Pt3 S1 Se5 [Cm, #8], P replacing Se (site 5 of 5), 1 in 15 by r2SCAN+D3(BJ) → mean density of states in a window of roughly ±0.4 eV centred on E_F 0.174 states/eV per atom
beta-gallium(II) sulfide [P63/mmc, #194], nanosheet, 1 layer by PBE+D3(BJ) → conduction band minimum below the vacuum level 3.77 eV